Calculated properties

Within r2SCAN+rVV10, ferroelectric t-BaTiO3(001) (P4mm) between (001)-oriented platinum plates with no voltage across them (film of 17 cation layers with BaO ends, face-centred cubic Pt in-plane strained to the film, abrupt, one domain, complete Sr substitution of the top interface's outermost cations, polarization pointing away from the top interface, planes numbered from the interface that P points away from) (remark: not checked against measurements) is found to have an average Bader charge of the cations in cation plane 1 of 1.56 e, an average Bader charge of the cations in cation plane 2 of 2.28 e, an average Bader charge of the cations in cation plane 3 of 1.56 e, an average Bader charge of the cations in cation plane 4 of 2.28 e, an average Bader charge of the cations in cation plane 5 of 1.56 e and an average Bader charge of the cations in cation plane 6 of 2.28 e.
HfCp(NMe2)3 adsorbed on bare monoclinic HfO2(001) (molecular adsorption, coverage 0.95 nm⁻²) was studied in ωB97M-V//r2SCAN+rVV10 (remark: not checked against measurements; partly dissociated, with a bond stretched by over 18%; the surface is metastable, as it has a lower form; a bond of the surface opens), where its ΔE_ads (negative means binding) equals -4.51 eV.
the reaction C2H5* → C2H4* + H* on Al-terminated D023-ZrAl3(110) was studied in harmonic transition-state theory on rev-vdW-DF2 (remark: this method missed its lab check on barriers), where its log₁₀ of the forward rate constant kf (s⁻¹) at 200 °C equals 1.1, its log₁₀ of the forward rate constant kf (s⁻¹) at 300 °C equals 3.1, its log₁₀ of the forward rate constant kf (s⁻¹) at 400 °C equals 4.6 and its log₁₀(k_−1/s⁻¹), reverse step, per site with θ = 1 for each reacting adsorbate, T = 300 °C equals 3.9.
Within HISS, an N vacancy with added H and F near the interface of Si3N4 on the polar faces of GaN (1.2 Å into the amorphous Si3N4 from interface 1, the Ga face, (0001), of GaN against Si3N4) (remark: one site in one model; a metastable level in HSE06; the same calculation in HSE06 missed its lab check) is found to have a 0/-1 trap level above the GaN valence band edge of 3.12 eV.
Within r2SCAN+rVV10, acetic acid adsorbed on Cu(100), with half a layer of Cl in fourfold hollows (c(2×2)) (molecular adsorption, coverage 0.99 nm⁻²) (remark: not checked against measurements) is found to have a ΔE_ads (negative means binding) of -0.31 eV.
Within r2SCAN, Mo substituting for Si at the C-core basal-plane 90° Shockley partial in SiC (space group P6_3mc) (4H polytype, Burgers vector 1/3⟨1-100⟩, line along ⟨11-20⟩, glide plane (0001), core structure: glide set, with the double-period reconstruction, one defect per 12.3 Å of line) (remark: not checked against measurements; an electronic state is unsure) is found to have a charge transition level ε(0/-1) at the dislocation core, relative to the bulk VBM of 1.58 eV, a +2/+1 charge-state transition energy in the bulk crystal, away from the dislocation, referenced to the bulk valence band edge of 0.33 eV and a +1/0 charge-state transition energy in the bulk crystal, away from the dislocation, referenced to the bulk valence band edge of 0.88 eV.
Within harmonic transition-state theory on RPBE//rev-vdW-DF2, Al(CH3CH(CH2)CH3)(EtCp)(ads) → Al(EtCp)(ads) + CH3CH(CH2)CH3(ads) on RuAl(110) (mixed Al/Ru termination) is found to have a log₁₀(k_−1/s⁻¹), reverse step, per site with θ = 1 for each reacting adsorbate, T = 300 °C of 3.4.
A Sb dopant on a La site in hexagonal La2O3 (space group P-3m1) (spin state with total moment 0 μB for defect charge +2 and 1 μB for defect charge +1, metastable form of the defect at charge +2) was studied in r2SCAN (remark: one charge is never the lowest (negative U); the host also self-traps holes; such barriers missed their lab check, and real ones can be far lower), where its Eb,p (classical, CC diagram, q = +1 before capture) equals 0.00 eV and its Marcus barrier height for hole trapping at the defect with charge +1 equals 0.01 eV.
α-Ga2O3 (R-3c) with Sn on 6.25% of the Ga sites (2.6×10²¹ cm⁻³) (periodic array of neutral dopants, at the undoped r2SCAN lattice, no spin-orbit coupling) was studied in LAK on r2SCAN geometries (remark: the same calculation in HSE06 missed its lab check), where its optical effective mass of the undoped host in the rigid-band approximation at the same electron concentration equals 0.533 m₀ and its unscreened Drude plasma frequency of the pure host with equivalent rigid-band electron doping equals 2.59 eV.
Au on In's site in bixbyite In2O3 (space group Ia-3) (on the In site with 6 O neighbours at a mean 2.19 Å, net spin 1 μB at charge +1 and 0 μB at charge 0, in a metastable form at charge +1) was studied in HISS (remark: one charge is never the lowest (negative U); such values missed their lab check), where its structural relaxation energy of the q = +1 state from the atomic positions of the q = 0 state equals 0.98 eV, its mean number of phonons emitted (Huang–Rhys factor) on relaxing in charge state +1 from the charge 0 geometry equals 28, its energy of the effective phonon mode at charge +1, 1D configuration coordinate for the +1/0 transition equals 30 meV, its structural relaxation energy of the q = 0 state from the atomic positions of the q = +1 state equals 1.24 eV, its mean number of phonons emitted (Huang–Rhys factor) on relaxing in charge state 0 from the charge +1 geometry equals 39 and its energy of the effective phonon mode at charge 0, 1D configuration coordinate for the +1/0 transition equals 28 meV.
The reaction O-Mg(C5H5)* + H2 → O-MgH* + CpH (co-reactant's ligand exchange; following O-H* + MgCp2 → O-Mg(C5H5)* + CpH; the grafted Mg is bonded to one O and one OH of the surface) on α-cristobalite SiO2(101) with 4.9 single silanols per nm² (1.63 nm² cell) was studied in rev-vdW-DF2//r2SCAN+rVV10 (remark: not checked against measurements), where its adsorption energy E_ads of the reactant (negative = exothermic) equals -0.05 eV, its reaction energy from separated reactants to separated products equals 1.20 eV, its E(adsorbed products before desorption) − E(separated reactants) equals 0.61 eV and its E_des of the gas-phase product equals 0.60 eV.
Within PBEsol ΔSCF on r2SCAN+rVV10 geometries, a surface Co atom (bonded to 9 Co, and to 2 C of the adsorbate; 0.1 Å above the adsorbate-free surface's top heavy atom) beside intact adsorbed C2H4 on bare Co(0001) surface (at a coverage of 1.19/nm²) (remark: about the mean of a spin-split line) is found to have a Co 2p3/2 core-level shift with respect to the substrate line of 0.01 eV.
A Zn dopant on a Sn site in tetragonal rutile SnO2 (total magnetic moment 1 μB for q = -1 and 0 μB for q = -2) was studied in HSE06 (remark: such values missed their lab check), where its structural relaxation energy of the q = -1 state from the atomic positions of the q = -2 state equals 0.79 eV, its mean number of phonons emitted (Huang–Rhys factor) on relaxing in charge state -1 from the charge -2 geometry equals 23, its energy of the effective phonon mode at charge -1, 1D configuration coordinate for the -1/-2 transition equals 26 meV, its structural relaxation energy of the q = -2 state from the atomic positions of the q = -1 state equals 1.29 eV, its mean number of phonons emitted (Huang–Rhys factor) on relaxing in charge state -2 from the charge -1 geometry equals 37 and its energy of the effective phonon mode at charge -2, 1D configuration coordinate for the -1/-2 transition equals 30 meV.
Interstitial Hf diffusion in zinc-blende InP (space group F-43m) (path: the lowest for long-range travel, charge +2) was studied in PBEsol, where its barrier height for migration equals 1.20 eV.
(Sc, Cl)-codoped Pbcn ZrO2 with 3.12% of the cations replaced by Sc and 1.56% of the anions by Cl (fully relaxed, single Zr31ScO63Cl SQS) was studied in r2SCAN+rVV10, where its Q_Bader(Sc), mean equals 2.12 e, its Q_Bader(Zr), mean equals 2.70 e, its Q_Bader(Cl), mean equals -0.71 e and its Q_Bader(O), mean equals -1.35 e.
Within RPBE//rev-vdW-DF2, a single H atom bound to the Ir(211) slab already carrying 1.6 C2H5C5H4 fragments per nm² (1.82 nm² surface supercell) (remark: the same calculation in rev-vdW-DF2 missed its lab check on clean surfaces; the clean surface's cell may differ in width) is found to have a change in adsorbate binding energy from the clean surface (positive = weakened, negative = strengthened) of 0.01 eV.
A Zn atom (with a share of the trapped electrons; neighbours O at 1.96 and 1.98 Å; nearest metal Zn at 2.53 Å; 1.5 Å from the defect) at an O vacancy (charge 0; the missing O was bonded to 4 Zn; nearest metals Zn at 1.2 Å, Zn at 1.5 Å, Zn at 2.6 Å, Zn at 3.0 Å and Zn at 3.0 Å) in amorphous In-Zn oxide (In:Zn = 1:3) was studied in r2SCAN (remark: a learned potential made the glass; it may ionize in a larger cell; includes a lasting rearrangement of the glass), where its sphere-projected s population difference for the same atom (defective minus defect-free) equals 0.13.
Within PBEsol ΔSCF on r2SCAN+rVV10 geometries, a Cl atom (in Cl5Si2; bonded to Si; one of 5 alike) of the adsorbed product of the step O-H* + Si2Cl6 → O-Si(SiCl3)Cl2* + HCl (SiCl3 = trichlorosilyl) on (OH + H)/AlN(10-10) (one Al-OH bond per top Al, one N-H bond per top N) (at a coverage of 1.08/nm²) (remark: not checked against measurements; the surface is metastable, as it has a lower form; the product may have lower forms) is found to have an EB(Cl 2p3/2) − EB(Cl 2p3/2, Cl bonded to Si in Si2Cl6 gas) of -1.68 eV.
Within PBEsol, the band of the symmetric C-H stretch of CH2 bonded to C and Zn (one mode per cell) at the reacting site after the step ZnEt2 → ZnEt* + Et* on pristine Mo(110) (1.1 nm² supercell) (remark: such values missed their lab check in r2SCAN+rVV10; the product may have lower forms) is found to have a band position (harmonic approximation) of 2942 cm-1.
Within r2SCAN+rVV10, Al0.75Sc0.25N:Si with compensating cation vacancies, layered hexagonal with the layers fixed flat, cation-site fractions 6.25% Si and 2.08% vacant (film constrained in plane to the (0001) net of the wurtzite phase, equibiaxial strain +1%, alloy modeled by one Al32Sc12Si3N48 SQS) (remark: not checked against measurements) is found to have an a of 3.244 Å and a lattice constant c of 4.442 Å.
Within r2SCAN, brittle cleavage on a (001) plane containing an interstitial hydrogen layer in MoSi2 (space group I4/mmm) (C11b structure with 2.44 H atoms per nm² (equivalently 1 per 4 2D primitive cells), neutral cell, separation between planes 1.33 Å apart, both faces terminated by Si, relaxed fracture surface with H on it) is found to have a work function (of the face with H) of 4.47 eV.
Ca on Ga's site next to F on N's site in wurtzite GaN (space group P63mc) (charge -1, atom: F with 2 Ga at 1.88 to 2.11 Å and 1 Ca at 2.14 Å, part of the defect) was studied in PBEsol ΔSCF on r2SCAN geometries (remark: such values missed their lab check, which had only other elements), where its F 1s core-level binding energy shift relative to substitutional F on the N site in charge state +2 equals -2.22 eV.
An O atom (bonded to 3 Ga; 3.32 Å from the defect) at interstitial H (charge -1; as H on metal; nearest metals Ga at 1.5 Å, Ga at 3.3 Å, Zn at 3.3 Å, Ga at 3.3 Å and Ga at 3.4 Å) in amorphous Ga-Zn oxide (Ga:Zn = 2:1) was studied in r2SCAN (remark: not checked against measurements; a learned potential made the glass; usually not the lowest form at this charge; includes a lasting rearrangement of the glass; without the cell's charged background, about 0.2 eV higher per unit of positive charge; with the core hole its sign may differ), where its ΔEB(O 1s, initial state) with respect to the pristine-film O average equals -0.28 eV and its change in the atom's initial-state O 1s binding energy on introducing the defect equals 0.41 eV.
The ligand transfer F* + HfCl4 → Cl* + HfFCl3, which hands Cl to a top La atom (originally bonded to 9 F) on (0001) surface of LaF3 (surface unit cell of 1.33 nm²) was studied in rev-vdW-DF2//r2SCAN+rVV10 (remark: r2SCAN+rVV10 missed its lab check on barriers; a higher saddle may lie on the way; a lower path may exist), where its activation energy from the adsorbed state equals 0.48 eV, its ETS − E_separated reactants equals -1.05 eV, its barrier for the reverse step, starting from the adsorbed products equals 0.64 eV and its effective barrier including desorption, defined as the largest rise from any state to a later state equals 1.38 eV.